Computed values

HSE06 run on Ca4Sn2N, (001) film, about 7 Å thick (on the ordered crystal's own axes), with Mg for the outermost Ca finished: density of states within about 0.2 eV of the Fermi level = 0.273 states/eV per atom
PET-MAD-S 1.6 (machine-learned potential) run on YPdGa2 (010) in #63, 5.0 Å film finished: surface energy = 1.23 J/m²
BLYP run on TiCr2 in Fd-3m, Cu substituting for Cr, 1 in 16 (remark: doubtful: it includes the strain energy of another functional's geometry) finished: substitution energy = 0.99 eV
PBEsol run on Ti6CuAl5 in Cmmm, neutral Ti vacancy (next to 6 Al, 2 Cu and 4 Ti), 36-atom cell finished: density of states within about 0.4 eV of the Fermi level = 0.928 states/eV per atom
PBEsol run on Sc5Sb4Se in Immm finished: volume = 23.5 Å³ per atom
r2SCAN run on YbPt3 in #221, platinum-site iridium, 1 in 24 (remark: doubtful: it includes the strain energy of another functional's geometry) finished: substitution energy = 1.01 eV
r2SCAN0 run on CaMg2MnSe4 in Fmmm, Bi substituting for Se (next to 1 Ca, 4 Mg and 1 Mn), 1 in 16 finished: calculated gap between filled and empty levels = 1.284 eV, net spin moment of the cell = 1 μB, largest spin moment on one atom = 4.561 μB
HSE06 run on Ni4Zn (10-11) in #166, 6.5 Å film (remark: doubtful: it includes the strain energy of another functional's geometry) finished: surface energy = 1.47 J/m²